First-principles data

Crystal & Space group & Theory & Remark & ΔE_mix vs. P-1 SbI3Cl8 and P-1 SbI3F8 [meV/atom] \\
\hline
SbI3Cl5F3 & P1 & r²SCAN+D3(BJ)-ATM & doubtful: the cell and its end members may not have kept one structure & 31.25 \\